With PBEsol at r2SCAN's lattice, we obtain for an interstitial H atom adjacent to an O vacancy (H_i–V_O) in cubic scandia in Ia-3 (charge +1, C1 symmetry, local vibrational mode: the 3rd highest of 3) (remark: the H fills the vacancy) a harmonic wavenumber of 850 1/cm.

With RPBE on rescaled PBEsol geometries, we obtain for a kink in the [-111]-directed step bounding the (211) terrace of cubic tungsten in Im-3m (unreconstructed, from the vicinal (15 5 8) and (15 7 10) surfaces with kinks 8.2 Å apart and terraces 10.7 and 11.7 Å wide, mean of its two sorts of kink) (remark: the same calculation in r2SCAN+rVV10 missed its lab check; not converged with the slab's thickness or the k-mesh) an E_kink of 383 meV, an average distance between independent, thermally generated kinks as estimated at 25 °C of 410000 nm, an average distance between independent, thermally generated kinks as estimated at 200 °C of 1700 nm and an average distance between independent, thermally generated kinks as estimated at 400 °C of 100 nm.

With PBEsol ΔSCF on r2SCAN+rVV10 geometries, we obtain for an S atom (bonded to 2 H, and to Hf of the surface) of intact adsorbed H2S on a-HfO2 (6.7 F/nm²) (coverage 0.84 per nm²) (remark: its lab check passed, but had no case like this; one small patch, and a learned potential made the glass; the surface is metastable, as it has a lower form) a S 2p3/2 BE (vs. E_vac of the adsorbate-free surface, one-point calibration to experiment) of 170.36 eV.

With HSE06, we obtain for an interstitial H atom adjacent to S at the As position (H_i–S_As) in zincblende gallium arsenide in F-43m (charge +1, spin 1/2, about C3v symmetry, nucleus: As with 4 Ga at 2.44 to 2.45 Å, 8.52 Å from the atom with the most spin, mean of 3 alike) (remark: this charge is never the stable one) a local spin population from Voronoi analysis of 0.013 electrons, an atomic s spin population ρs (PAW sphere) of 0.001 electrons and a p-orbital spin population in the atom's PAW sphere of 0.007 electrons.

Calculations on an O atom (bonded to 2 Ga and 1 Zn; 3.86 Å from the defect) at interstitial H (charge -1; as a hydroxyl; nearest metals Zn at 2.4 Å, In at 2.6 Å, Ga at 2.6 Å, Ga at 2.6 Å and Zn at 2.7 Å) in a-In–Ga–Zn–O with cation ratio In:Ga:Zn = 1:3:6 with r2SCAN (remark: such values missed their lab check; a learned potential made the glass; metals trap two of the electrons, and in HSE06 such forms are almost never as stable as charge +1) yield a ¹⁷O C_Q of 5.24 MHz and a η (EFG) of 0.19.

With r2SCAN + T-matrix and Boltzmann transport, we obtain for Fe at the Ga position (Fe_Ga) in corundum-type gallium(III) oxide (charge +2, 3 unpaired electrons, no free-carrier scattering, 1e20 defects/cm³) (remark: this method missed its lab check on dopants that give free carriers; the defect's scattering is probably a little low; leaves out scattering by the defect's spin or reorientation) an in-plane (⊥ c) lattice thermal conductivity at 300 K of 14.5 W/m-K and a phonon thermal conductivity parallel to the c-axis at T = 300 K of 15.4 W/m-K.

Calculations on the reaction WOF4* + Si* → WOF3* + SiF* on Si-terminated tetragonal WSi2(112) precovered with 12.9 O per nm² (1.24 nm² cell) with optB88-vdW//rev-vdW-DF2 (remark: the same calculation in rev-vdW-DF2 missed its lab check on clean surfaces' barriers; the surface itself rearranges; it may split as it lands; the layer rearranges into a higher form than its reference, and a lower one may exist; the barrier may be too high, as the path starts above the reactants' lowest state; may include a further rebuilding of the surface) yield an activation barrier from reactants adsorbed at infinite separation of 2.98 eV.

Calculations on the aqueous Ga–P oxidation reaction between H2O2 and the Ga(OH)2(H2O)–PH2 molecular cluster model of GaP (6 further explicit waters, etchant at 1 mol/L, multistep oxidation) with ωB97M-V/SMD//B3LYP-D4 (remark: this method missed its lab check; includes the metal's uptake of water; the metal may hold too few waters) yield a ΔG of the reactant complex vs. separated reactants (25 °C) of -4.5 kJ/mol, a free energy of the Ga–O bond-forming transition state TS1 relative to the isolated reactants at 25 °C of 43.9 kJ/mol, a ΔG of the first intermediate (bond unbroken, new non-aqua ligand on the metal) vs. separated reactants at 25 °C of -6.2 kJ/mol, a TS2 free energy referenced to the free reactants (H-transfer step, T = 25 °C) of 66.6 kJ/mol, a Gibbs energy of the 2nd intermediate with respect to the infinitely separated reactants at 25 °C (bond retained, new group other than water coordinated to the metal) of 12.1 kJ/mol and a free energy of the product complex with respect to the isolated reactants at 25 °C of -355.6 kJ/mol.